{"formula": "Li4AgCuBi2", "sg": "R3m, no. 160", "xc": "GGA-PBE", "density of states within about 0.2 eV of the Fermi level [states/eV per atom]": 0.060}
{"formula": "Rh3AgB4", "sg": "Pmm2, no. 25", "case": "+1% uniaxial strain parallel to [001]", "xc": "GGA-PBE", "longest distance from Ag to its first shell of neighbours [Å]": 2.401}
{"formula": "ZrVH3", "sg": "Cmcm, no. 63", "xc": "MACE-MPA-0 (machine-learned potential)", "remark": "doubtful: it relaxed to a cell whose proportions differ from the given one's by over 8%", "shear modulus (Hill average) [GPa]": 45.36, "Young's modulus (Hill average) [GPa]": 122.9}
{"formula": "Cd3Sn2MgO6", "sg": "P4mm, no. 99", "case": "under an applied pressure of 6 GPa", "xc": "rVV10", "volume [Å³ per atom]": 14.6}
{"formula": "PbSbAsO6", "sg": "P312, no. 149", "xc": "GGA-PBEsol", "volume [Å³ per atom]": 13.8}
{"formula": "ScAs", "sg": "Fm-3m", "case": "on the lattice of ScP", "xc": "PET-OMat-S (machine-learned potential)", "remark": "without LO-TO splitting", "top optical phonon [cm⁻¹]": 267}
{"formula": "VPtSe2Te2", "sg": "P2/m", "xc": "r²SCAN+rVV10", "remark": "doubtful: it includes the strain energy of another functional's geometry", "energy of formation [eV per atom]": -0.49}
{"formula": "YScInN3", "sg": "Imm2, no. 44", "xc": "MACE-MPA-0+D3(BJ) (machine-learned potential)", "remark": "without LO-TO splitting", "top optical phonon [cm⁻¹]": 527}